{"compound": "Th2CN", "space_group": "R-3m", "method": "r²SCAN", "theoretical density [g/cm3]": 11.05, "E_compound − E_competing phases [meV per atom]": -3, "cohesive energy of the solid [eV/atom]": 7.17, "DOS at the Fermi level [per eV per atom]": 0.31}
{"compound": "Al3In", "space_group": "Pm-3m", "method": "r²SCAN", "theoretical density [g/cm3]": 4.41, "E_compound − E_competing phases [meV per atom]": 176, "cohesive energy of the solid [eV/atom]": 3.12, "DOS at the Fermi level [per eV per atom]": 0.39}
{"compound": "Tl3AlF6 (thallium hexafluoroaluminate)", "space_group": "Fm-3m", "method": "r²SCAN", "theoretical density [g/cm3]": 7.21, "E_compound − E_competing phases [meV per atom]": 24, "cohesive energy of the solid [eV/atom]": 4.22}
{"compound": "double perovskite YBa2SbO6", "space_group": "Fm-3m", "method": "r²SCAN", "theoretical density [g/cm3]": 6.44, "E_compound − E_competing phases [meV per atom]": -110, "cohesive energy of the solid [eV/atom]": 5.73}
{"compound": "AlHfAu2", "space_group": "Fm-3m", "method": "r²SCAN", "theoretical density [g/cm3]": 14.02, "E_compound − E_competing phases [meV per atom]": 49, "cohesive energy of the solid [eV/atom]": 4.72, "DOS at the Fermi level [per eV per atom]": 0.26}
{"compound": "HgTl2GeSe4", "space_group": "I-42m", "experimental value": "density 7.716 g/cm³ (tetragonal, calculated from X-ray cell)", "method": "r2SCAN+rVV10", "theoretical density [g/cm3]": 7.66, "E_compound − E_competing phases [meV per atom]": -14, "cohesive energy of the solid [eV/atom]": 2.94}
{"compound": "MgNaAs", "space_group": "P4/nmm", "method": "r²SCAN", "theoretical density [g/cm3]": 2.98, "E_compound − E_competing phases [meV per atom]": -97, "cohesive energy of the solid [eV/atom]": 2.68}
{"compound": "KSbS2", "space_group": "R-3m", "experimental value": "KSbS2 (monoclinic, C2/c): density 3.26 g/cm³ (X-ray density)", "method": "r2SCAN+rVV10", "theoretical density [g/cm3]": 3.64, "E_compound − E_competing phases [meV per atom]": 64, "cohesive energy of the solid [eV/atom]": 3.27}
{"compound": "YAgCs2Br6", "space_group": "Fm-3m", "method": "r2SCAN+rVV10", "theoretical density [g/cm3]": 4.51, "E_compound − E_competing phases [meV per atom]": -1, "cohesive energy of the solid [eV/atom]": 3.62}
{"compound": "antiperovskite La3InN", "space_group": "Pm-3m", "experimental value": "density 6.821 g/cm³ (cubic, calculated from X-ray lattice parameter)", "method": "r²SCAN", "theoretical density [g/cm3]": 6.67, "E_compound − E_competing phases [meV per atom]": -79, "cohesive energy of the solid [eV/atom]": 4.83, "DOS at the Fermi level [per eV per atom]": 0.44}
{"compound": "AlY3", "space_group": "P6_3/mmc", "method": "PBE", "theoretical density [g/cm3]": 4.48, "E_compound − E_competing phases [meV per atom]": 39, "cohesive energy of the solid [eV/atom]": 4.20, "DOS at the Fermi level [per eV per atom]": 1.20}
{"compound": "Cs2SnF6 (cesium hexafluorostannate)", "space_group": "P-3m1", "method": "r²SCAN", "theoretical density [g/cm3]": 4.78, "E_compound − E_competing phases [meV per atom]": -66, "cohesive energy of the solid [eV/atom]": 4.12}